Computed values

* tetragonal Li₂SnTe₄Zn (space group I-4): r²SCAN+rVV10 V/N 31 A^3/atom
* monoclinic O₄SiTa (space group C2/m): r²SCAN with independent particles and G0W0's gap ion-clamped dielectric constant within the independent-particle approximation (IPA) 5.39, theoretical maximum solar cell efficiency for a film 500 nm thick 11.7 %, linear absorption coefficient at a wavelength of 589 nm 2.75 per μm
* trigonal Al₂BiTe₃ (space group P-3m1): r²SCAN+D4 V/N 32 A^3/atom
* monoclinic Ca₄N₃Zr (space group P2₁/m): r2SCAN formation energy from the elements -1.1 eV/atom
* CaCo2O4 (space group Pnma), (100) surface, no spin: r²SCAN+rVV10 ionization potential (IP) 1.8 eV
* monoclinic Nb₂O₅V₂ (space group C2/m): r²SCAN+U maximum magnetic moment on an individual atom 2.22 Bohr magnetons, magnetization 0.00 T, absolute DOS spin polarization at EF 0.00 %, FM stabilisation energy against the most favourable competing order -164 meV per magnetic atom
* cubic AlNb₆Rh(211) slab (space group Pm-3): r2SCAN electron work function 4.0 eV
* rhombohedral B₂O₆VY (space group R-3): r2SCAN ρ_calc 4.13 g/cm³, decomposition energy ΔEd (compound minus competing phases) 18 meV/atom, crystal binding energy relative to isolated atoms 6.78 eV/atom